parallel bilayer of InSe in AbbA AbbA stacking, under a vertical pressure of 2 GPa, sites lettered from the bottom, anions in capitals | r²SCAN+rVV10 (remark: not checked against measurements) | energy (enthalpy) relative to AbbA BccB stacking 211.77 meV per unit cell | vertical distance between the nearest atomic planes of adjacent layers 3.532 Å